Computed values

With DFT (r2SCAN), we obtain for a Cu_{Hf} center in hexagonal hafnium (No. 194) a Cu site moment, m(Cu) of 0.0 μ_B, a defect relaxation volume of -10.3 Å3 and a d_min(Cu-Hf) of 3.06 Å.
With DFT (r2SCAN), we obtain for a Cu_{Ti} center in hexagonal pentatitanium trisilicide (No. 193) (energetically preferred site among the inequivalent ones) a Cu site moment, m(Cu) of 0.01 μ_B, a defect relaxation volume of -4.5 Å3, a d_min(Cu-Ti) of 2.56 Å and a d_min(Cu-Si) of 2.60 Å.
Calculations on Cu diffusion by exchange with a vacancy in hexagonal titanium (No. 194) (Ti-site substitutional–vacancy pair, vacancy also on the Ti site) with DFT (r2SCAN) yield a local magnetic moment on Cu in the transition state of 0.0 μ_B, a transition-state relaxation volume of -10.5 Å3 and a minimum Cu-Ti distance at the transition state of 2.47 Å.
With DFT (r2SCAN), we obtain for interstitial Cu in Ti2N (P42/mnm) a Cu site moment, m(Cu) of 0.0 μ_B, a defect relaxation volume of 10.1 Å3, a d_min(Cu-Ti) of 2.25 Å and a d_min(Cu-N) of 2.64 Å.